With PET-MAD-S 1.6 (machine-learned potential), we obtain for Rb3NbCO8 (Cm) a lowest optical phonon frequency at Γ (imaginary shown as negative) of 58.71 cm-1.

Calculations on Ba2CaN2 (I4/mmm) with PET-OMAD-S (machine-learned potential) yield a lowest optical phonon frequency at Γ (imaginary shown as negative) of -104.8 cm-1.

Calculations on ScIrPdB2 (I-4m2) with PBEsol yield a lowest optical phonon frequency at Γ (imaginary shown as negative) of 125.9 cm-1.

With MACE-MPA-0 (machine-learned potential), we obtain for Fe5Co2 (C2/m) a lowest optical phonon frequency at Γ (imaginary shown as negative) of 155.3 cm-1.

Calculations on AgGaO2 (P3m1) with MACE-MPA-0 (machine-learned potential) yield a lowest optical phonon frequency at Γ (imaginary shown as negative) of -35.96 cm-1.

Calculations on Sr3Nb2TiO9 (P-3m1) with PBEsol yield a lowest optical phonon frequency at Γ (imaginary shown as negative) of 90.49 cm-1.

With PBEsol, we obtain for Ca3BiClBr2 (P4/mmm) a lowest optical phonon frequency at Γ (imaginary shown as negative) of -25.60 cm-1.

With HSE06, we obtain for Sc3Ir2Ag3 (P-62m) a lowest optical phonon frequency at Γ (imaginary shown as negative) of 68.06 cm-1.

Calculations on ordered Hf0.25Zr0.75O2 (P1) with MACE-MPA-0 (machine-learned potential) yield a lowest optical phonon frequency at Γ (imaginary shown as negative) of 112.2 cm-1.

With PBEsol, we obtain for Ti5Cu4Al (P4/mmm) a lowest optical phonon frequency at Γ (imaginary shown as negative) of 68.74 cm-1.

Calculations on Zr2FeRh (Fm-3m) with MACE-MPA-0 (machine-learned potential) yield a lowest optical phonon frequency at Γ (imaginary shown as negative) of 114.4 cm-1.

With LDA, we obtain for PdNiCuSn (Pmmm) (+2.4% shear strain between [001] and [010]) a lowest optical phonon frequency at Γ (imaginary shown as negative) of 113.3 cm-1.